rev-vdW-DF2 run on LiZnPTe2Se2 (C2, No. 5) finished: computed band gap = 0.6 eV
PBEsol run on (001)-oriented MoNi4 surface (I4/m, No. 87), 3.5 Å thick layer finished: mean nearest-neighbor separation = 2.373 Å, film thickness (nucleus to nucleus) = 1.640 Å, shortest interatomic distance d_min = 2.373 Å
PBEsol run on (10-10)-oriented WZ gallium arsenide surface, 3.5 Å thick layer finished: E_surf = 0.5 J m-2; vs observed: GaAs (F-43m): surface energy = 0.76 J/m² (single crystal, (110) face, double cantilever beam)
PBE+D3 run on spinel zinc orthostannate finished: computed gap between the highest occupied and lowest unoccupied levels = 0.717 eV